Calculated properties

gas-phase abstraction Cu(hfac)(vtms) + CH3 → Cu(Si(CH2)(CH3)2(CHCH2))(hfac) + CH4, hfac: hexafluoroacetylacetonate, vtms: vinyltrimethylsilane, SiC5H12 by ωB97X-D3(BJ) => Hirshfeld charge of Cu in the first product 0.54 e, newly formed C–H bond distance in product 2 1.10 Å, Mayer bond order (MBO) of the newly formed C–H bond in the second product 1.00, Hirshfeld charge of the carbon atom in the second product -0.17 e